Computed values

GGA-PBE predicts that orthorhombic Ni2Si(100) [Pnma] (5.0-Å-thick slab) has a density of states within about 0.2 eV of the Fermi level of 0.732 states/eV per atom.
r²SCAN predicts that a (100) slab of WTa (approx. thickness 11 Å, Nb instead of the outermost Ta) has a density of states within about 0.2 eV of the Fermi level of 1.065 states/eV per atom.
DFT-LDA predicts that B2 AgMg(110) [Pm-3m] (9.3-Å-thick slab) has a density of states within about 0.2 eV of the Fermi level of 0.316 states/eV per atom.
GGA-PBE gives orthorhombic ordered NbAs0.5P0.5 [Imm2] a density of states within about 0.2 eV of the Fermi level of 0.168 states/eV per atom.
GGA-PBE gives cubic GaPtFeMn(110) [F-43m] (4.2-Å-thick slab) a density of states within about 0.2 eV of the Fermi level of 1.272 states/eV per atom, a spin polarisation near the Fermi level of -58.67 % and a largest spin moment on one atom of 3.660 μB.
PBE+D3(BJ) gives tetragonal SrSi2 [I4_1/amd] a density of states within about 0.2 eV of the Fermi level of 0.267 states/eV per atom.
r²SCAN gives a (110) film of LiAl (about 11 Å thick, with Ag for the outermost Li) (remark: doubtful) a density of states within about 0.2 eV of the Fermi level of 0.200 states/eV per atom.
r²SCAN predicts that the (0001) surface of D019 MoCo3 [P63/mmc] (4.1 Å film) (remark: doubtful) has a density of states within about 0.2 eV of the Fermi level of 0.903 states/eV per atom, a spin polarisation near the Fermi level of -28.11 % and a largest spin moment on one atom of 1.335 μB.